Simulation summary

RaWOS3 in P1 by HSE06 => calculated Eg 2.79 eV
cubic potassium hexachlorohafnate by r2SCAN+rVV10 => calculated Eg 4.42 eV
Co7Al8 in P4/m by r2SCAN => calculated Eg 0.00 eV
CeNiGa2 in Cmmm by BEEF-vdW => calculated Eg 0.00 eV